1. Ir_3 on NH-terminated TiN(111), NH filling every site of the next N layer: r²SCAN+rVV10 (remark: an idealized termination; this method missed its lab check; reactions weren't searched for, so a lower one may exist) relative energy of the surface-bond-cleaving geometry versus the lowest-lying intact geometry -4.00 eV